Calculated properties

Crystal  Functional  Remark  Result
dissociation of adsorbed BHCl2 into adsorbed BCl2 and H on Ru(0001)  optB88-vdW//rev-vdW-DF2  the same calculation in rev-vdW-DF2 missed its lab check  forward barrier Ea,fwd, referenced to the adsorbed reactant 0.18 eV; energy of the activated complex relative to the reactant in the gas phase -1.81 eV
dissociation of adsorbed CHCCHCHCC into adsorbed CCCHCHCC and H on Mo(110)  r2SCAN+rVV10//rev-vdW-DF2  the same calculation in rev-vdW-DF2 missed its lab check  forward barrier Ea,fwd, referenced to the adsorbed reactant 1.11 eV